With r²SCAN, we obtain for a Ga atom (bonded to 4 O; 3.52 Å from the defect) at an O vacancy holding one H (charge +1; as H on metal; the missing O was bonded to 3 In and 1 Ga; nearest metals Ga at 1.9 Å, In at 2.5 Å, In at 2.5 Å, In at 2.6 Å and Ga at 3.3 Å) in underdense amorphous InGaZnO4 of density 5.53 g/cm³ (remark: such values missed their lab check; a learned potential made the glass) a NQCC C_Q for Ga-71 of -18.1 MHz and a quadrupolar asymmetry of 0.52.